Formula, Space group, System, Functional, Remark, Result, experiment
RbMgBi, P4/nmm, cell parameters taken from KMgBi, PBE0, -, calculated electronic band gap 1.77 eV, -
Li2TaSbO6, R3, at 9 GPa, PBE, -, mean atomic volume 10.1 Å^3/atom, -
Co2CdZnO4, Cm, -, PET-OMat-S (machine-learned potential), not the ground state, VRH shear modulus G 28.51 GPa; polycrystalline Young's modulus (Hill) 79.05 GPa; Poisson's ratio (Voigt–Reuss–Hill average) 0.387; longitudinal sound speed in the polycrystalline material 5.264 km s⁻¹; shear sound speed (polycrystalline) 2.263 km s⁻¹; Debye temperature Θ_D from the average sound velocity 320.4 K, -
Cd6Hg2MgZnTe10, Pm, -1% (001) biaxial strain, PBE, doubtful: the gap is so narrow that the bands may be inverted, hole eff. mass (directional harmonic avg.) 0.093 m_0, -
TaRu3, Pm-3m, uniaxially strained by +1% along [110], LAK, -, calculated electronic band gap 0.00 eV, -
NaYS2, R-3m, -, PBE, -, second-order elastic constant C33 66.96 GPa; second-order elastic constant C44 23.01 GPa; Poisson's ratio (Voigt–Reuss–Hill average) 0.235; longitudinal sound speed in the polycrystalline material 5.170 km s⁻¹; shear sound speed (polycrystalline) 3.043 km s⁻¹; Debye temperature Θ_D from the average sound velocity 353.4 K, -
TiMoSi, P-62m, -, PET-OMat-S (machine-learned potential), -, B_0 184 GPa, -
NaSbTe2, R-3m, "uniaxially strained by +3.6% along [0001], zero transverse strain", PBEsol, doubtful, hole eff. mass (directional harmonic avg.) 0.503 m_0, -
Fe4STe3, I4mm, -, PBE+D3(BJ), -, DOS near E_F (about ±0.2 eV) 0.703 states/eV per atom; spin polarisation near the Fermi level 13.81 %; highest spin magnetic moment among all atomic sites 1.837 μ_B, -
Eu2AgAl6Si4, R-3m, -, PBE+U, -, formation enthalpy -0.24 eV atom⁻¹, -
Mg6MnCoO8, P4/mmm, -, PBE+U, -, highest spin magnetic moment among all atomic sites 4.570 μ_B, -
InGaPSb, Pmm2, +2% (001) biaxial strain, PBE+D3(BJ), -, mean atomic volume 27.6 Å^3/atom, -
ZnSiO3, Ibam, "(100)-plane biaxial strain: +2%, cell clamped out of plane", PBEsol, -, electron band mass 0.44 m_0, -
CoFe, Cmmm, at 4 GPa, PBEsol, -, longest Fe–neighbour distance in the first coordination sphere 2.411 Å; relative change in volume ΔV/V_0 -1.795 %, -
ZnIn2S2Se2, Cmm2, -, PBEsol, doubtful: it includes the strain energy of another functional's geometry, formation enthalpy -0.60 eV atom⁻¹, -
Li8Se3O, Pm-3m, cell parameters taken from Li8S3O, revPBE, -, calculated electronic band gap 2.58 eV, -
Na3Li2F5, I4/mmm, -, r2SCAN+rVV10, doubtful: it includes the strain energy of another functional's geometry, formation enthalpy -3.05 eV atom⁻¹, -
CaTiO2Se, Amm2, at 10 GPa, WC, -, calculated minimum direct band gap 1.795 eV, -
HfC, R3m, -, PET-MAD-S 1.6 (machine-learned potential), -, formation enthalpy -0.53 eV atom⁻¹, "HfC (Fm-3m): formation enthalpy -227 kJ/mol (298 K, combustion calorimetry)"
GeSn2SSe2, P3m1, -, r2SCAN+rVV10, doubtful: the gap is so narrow that the bands may be inverted, hole eff. mass (directional harmonic avg.) 0.225 m_0, -
alpha-quartz SiO2, -, -, non-SCC DFTB (tight binding), -, VRH shear modulus G 34.99 GPa; polycrystalline Young's modulus (Hill) 71.22 GPa; second-order elastic constant C11 73.55 GPa; second-order elastic constant C12 2.02 GPa; second-order elastic constant C13 0.59 GPa; second-order elastic constant C33 68.29 GPa, "shear modulus 45 GPa (quartz, isotropic polycrystalline average), Young's modulus 76 GPa (quartz, single crystal, whisker, along whisker axis), C11 86.7 GPa (quartz, single crystal, 293 K), C12 6.99 GPa (quartz, single crystal, constant electric field), C13 12 GPa (α-quartz, single crystal, 293 K, ultrasonic), C33 107.2 GPa (alpha quartz, single crystal)"
Th3Ge2, P4/mbm, "(001)-plane biaxial strain: -2.25%, cell clamped out of plane", r²SCAN, -, DOS near E_F (about ±0.2 eV) 0.796 states/eV per atom; elastic strain energy 17.54 meV atom⁻¹; mean in-plane normal stress in the tension-positive convention -5.013 GPa, -
RhFe, Cmmm, -, LDA, -, volumetric mass density 10.59 g/cm^3; mean nearest-neighbour distance 2.507 Å; a-axis length 2.713 Å; b-axis length 4.352 Å; cell length c 4.216 Å; average distance from the Rh site to its 14 nearest neighbors 2.702 Å, -
Zn5SSe2Te2, Imm2, uniaxially strained by -1.6% along [100], r²SCAN, -, mean atomic volume 24.1 Å^3/atom, -
SnMoS4, P-6m2, -, optB88-vdW, doubtful: the gap is so narrow that the bands may be crossed or inverted, calculated electronic band gap 0.03 eV, -
Bi4Te3Se3, -, "sheet, +0.75% biaxial strain in its plane", RPBE, -, hole eff. mass (directional harmonic avg.) 1.076 m_0, -
CoTa2O6, C2/m, "(001)-plane biaxial strain: -2.4%, cell clamped out of plane", PBEsol, -, highest spin magnetic moment among all atomic sites 2.578 μ_B; elastic strain energy 15.26 meV atom⁻¹; mean in-plane normal stress in the tension-positive convention -8.286 GPa, -
HfWO5, Pmn21, -, PBE, -, electron band mass 0.66 m_0, -
MgCdMn2O4, Pm, -, MACE-MPA-0 (machine-learned potential), -, B_0 94 GPa, -
CaV2F10, C2, -, PBE+U, -, "calculated E_CBM − E_VBM over the mesh k-points only (may exceed the true E_g, taken as 0 if below 0.1 eV) 2.13 eV", -
Si3CGe2, Imm2, +3% (001) biaxial strain, rSCAN, -, DOS near E_F (about ±0.2 eV) 0.067 states/eV per atom, -
K4CdP2, R-3m, uniaxially strained by +0.8% along [11-20], PBEsol, -, mean atomic volume 35.2 Å^3/atom, -